DFT results

[MS-B86bl] L10 RhV(101) surface, film thickness 6.5 Å: calculated bandgap = 0.00 eV
[HSE06] Au₃Si₂Sr(100) surface (#12), film thickness 14.6 Å: calculated bandgap = 0.00 eV
[HSE06] Pb4Cd2Te5Se (C2/m): calculated bandgap = 0.38 eV
[r2SCAN+SOC] CaGa₂Pt(010) surface (#63), film thickness 10.1 Å: calculated bandgap = 0.00 eV
[HSE12] Al₃IrRh₂(101) surface (#123), film thickness 11.3 Å: calculated bandgap = 0.00 eV
[HSE06] AuCu₅(100) surface (#65), film thickness 7.3 Å: calculated bandgap = 0.00 eV
[r2SCAN] RhSn₂(101) surface (#140), film thickness 4.2 Å: calculated bandgap = 0.00 eV [lab value: bulk RhSn2 (C16, I4/mcm): band gap = 0 eV (a metal, no gap)]
[PBEsol+D3(BJ)] AsIn₄N₃(112̄0) surface (#156), film thickness 3.7 Å: calculated bandgap = 1.55 eV